Computed values

Formula; Space group; Case; Theory; Remark; Electric quadrupole interaction constant eQV_zz/h of O-17 [MHz]
InGaZnO4; P2/m; Al on Zn's site next to N on O's site, Ga and Zn ordered in rows, charge +1, spin 1/2, on the O site with 2 Ga and 2 Zn at a mean 2.03 Å, about Cs symmetry, nucleus: O with 2 Ga at 1.89 to 2.17 Å and 2 Zn at 1.96 to 1.99 Å, 2.81 Å from the atom with the most spin, mean of 2 alike; DD-PBE0 on HSE06 geometries; the sign means little, as η is near 1; 2.51